Computed values

At the r²SCAN level, Ga5La (I4/mmm) shows a ΔE_f of -0.5 eV per atom.
According to r²SCAN, AlMg2 (Cmcm) has a ΔE_f of 0.0 eV per atom.
According to r²SCAN, CsF6GaTl2 (R-3m) has a ΔE_f of -2.6 eV per atom.
According to r²SCAN+rVV10, Nd2Se5U (Pnma) has a ΔE_f of -2.0 eV per atom.
According to r²SCAN, Ru6AlSi5 (Immm) has a ΔE_f of -0.7 eV per atom.
According to r²SCAN, AuBa8Pd2Pt (P2/m) has a ΔE_f of -0.6 eV per atom.
At the r²SCAN+rVV10 level, GePbTe2 (R-3m) shows a ΔE_f of -0.2 eV per atom.
According to r²SCAN+rVV10, K2PbPuS4 (P2/m) has a ΔE_f of -1.5 eV per atom.
According to r²SCAN, In2LaPt2 (I4/mmm) has a ΔE_f of -0.9 eV per atom.
At the r²SCAN level, Ga4Rh5Zn (P4/mmm) shows a ΔE_f of -0.7 eV per atom.
According to r²SCAN+rVV10, BrIPd (P21/c) has a ΔE_f of -0.3 eV per atom.
At the r²SCAN+rVV10 level, LiUBr2Cl4 (C2) shows a ΔE_f of -1.9 eV per atom.
At the r²SCAN level, Ag5Ga2Zn4 (C2/m) shows a ΔE_f of 0.0 eV per atom.
According to r²SCAN, CaGa2Pd2Sc (P-3m1) has a ΔE_f of -0.8 eV per atom.
At the r²SCAN level, BRuTa (Pbam) shows a ΔE_f of -0.7 eV per atom.
According to r²SCAN, Ag2PSe4 (Cmcm) has a ΔE_f of 0.0 eV per atom.
According to r²SCAN+U+rVV10, CoIrCl6 (P1) has a ΔE_f of -0.8 eV per atom.
At the r²SCAN+rVV10 level, Tl2HfCl6 (Fm-3m) shows a ΔE_f of -1.8 eV per atom.
According to r²SCAN, Ti6VAl5 (P2/m) has a ΔE_f of -0.4 eV per atom.
At the r²SCAN level, Cs9O3Tl4 (I23) shows a ΔE_f of -0.7 eV per atom.
At the r²SCAN level, K2AlH4F (P4/mmm) shows a ΔE_f of -0.9 eV per atom.
According to r²SCAN, GeSc2Te (R-3m) has a ΔE_f of -1.2 eV per atom.
According to r²SCAN, La3Ni2Pt7 (R-3m) has a ΔE_f of -0.9 eV per atom.
According to r²SCAN+U, Li2AgCrCl6 (R3) has a ΔE_f of -1.5 eV per atom.